Computed values

Within r2SCAN+rVV10, trigonal Ni<sub>2</sub>Ag<sub>2</sub>Cu<sub>2</sub>Al<sub>9</sub> (space group P3m1) is found to have a N(E) within ~0.4 eV of E<sub>F</sub> of 0.222 states/eV per atom.
A freestanding sheet of monoclinic ordered SnS<sub>1.5</sub>Te<sub>0.5</sub> (space group C2/m) (2 layers thick) was studied in HSE06+D3, where its theoretical smallest valence-to-conduction band gap at the same k-point equals 1.355 eV.
Within DFT-PBEsol, a neutral missing palladium atom (v<sub>Pd</sub>) (site 1 of 3) in tetragonal La<sub>2</sub>Pd<sub>4</sub>Ge<sub>3</sub>Si (space group P-4m2) (30-atom supercell, referenced to the pure elements) is found to have an energy of formation of 1.92 eV.
Within PBEsol+D3(BJ), Si substituting for In in rock-salt InAs (space group Fm-3m) (25% Si) is found to have a N(E) within ~0.4 eV of E<sub>F</sub> of 0.439 states/eV per atom.
In experiments on undoped MoO3 (α, orthorhombic), the band gap is 3.0 eV (bulk, approximate value). Within GW (G0W0@r2SCAN), substitutional zinc on the molybdenum site (Zn<sub>Mo</sub>) in ε-MoO<sub>3</sub> (x_Zn = 25%) is found to have a theoretical largest energy gap near the Fermi level of 1.131 eV and a theoretical E<sub>LUMO</sub> − E<sub>HOMO</sub> of 1.104 eV.
GdCd3 (space group P63/mmc) was studied in DFT-HSE06, where its net spin moment equals 1.85 μ_B/atom.
Within DFT-r2SCAN, a neutral oxygen interstitial defect (O<sub>i</sub>) in orthorhombic Mo<sub>4</sub>AgCuAl<sub>10</sub> (space group Pmmm) (simulation box of 32 atoms) is found to have a N(E) within ~0.4 eV of E<sub>F</sub> of 0.162 states/eV per atom.
Neutral antisite carbon on the nitrogen sublattice (C<sub>N</sub>) (site 2 of 3) in monoclinic Hf<sub>2</sub>Mo<sub>4</sub>CN<sub>5</sub> (space group C2) (simulation box of 36 atoms) was studied in DFT-PBEsol, where its N(E) within ~0.4 eV of E<sub>F</sub> equals 0.334 states/eV per atom.
Within r2SCAN+D3(BJ)-ATM, orthorhombic Ti<sub>2</sub>Si<sub>3</sub>C<sub>5</sub> (space group Imm2) is found to have a theoretical largest energy gap near the Fermi level of 1.156 eV and a theoretical E<sub>LUMO</sub> − E<sub>HOMO</sub> of 1.156 eV.
Within DFT-HSE06, the (10-10) surface of trigonal SrZnO<sub>2</sub> (space group P3<sub>1</sub>21) (11.4 Å thin film) is found to have a surface energy per unit area of 0.97 J/m².
Within DFT-PBEsol, rhombohedral AgInS<sub>2</sub> (space group R3m) is found to have a lattice constant a of 3.832 Å and a unit cell dimension c of 20.16 Å.
cubic Mn<sub>3</sub>CrPt<sub>12</sub> (space group Im-3m) was studied in DFT (LDA), where its N(E) within ~0.4 eV of E<sub>F</sub> equals 0.934 states/eV per atom, its spin polarization near the Fermi level equals 48.42 %, its Hill-averaged shear modulus G<sub>H</sub> equals 106.6 GPa, its Hill Young's modulus E<sub>H</sub> equals 283.0 GPa, its highest zone-center phonon frequency of the computed cell equals 215.7 cm^-1 and its maximum atom-resolved spin moment equals 3.628 μB.
Ca substituting for Li in LiIrF6 (space group R-3) (1 in 4) was studied in DFT (LDA), where its N(E) within ~0.4 eV of E<sub>F</sub> equals 0.568 states/eV per atom, its spin polarization near the Fermi level equals -70.49 %, its total magnetization of the cell equals 6.852 μB and its maximum atom-resolved spin moment equals 1.095 μB.
Ag substituting for Ir in TiIrAu (space group C2/m) (1 in 12) was studied in DFT-r2SCAN, where its substitutional energy equals 0.98 eV.
Experiment gives bulk GeTe (amorphous) an optical gap of 0.52 eV (298 K, photon energy where absorption coefficient is 100 cm-1). Within HSE03, a freestanding sheet of orthorhombic GeTe (space group P2<sub>1</sub>2<sub>1</sub>2<sub>1</sub>) (2 layers thick) is found to have a theoretical energy band gap of 1.09 eV.
YTlSeTe (space group P-6m2) was studied in r2SCAN+rVV10 (remark: doubtful), where its electron effective mass m* equals 0.41 m_0.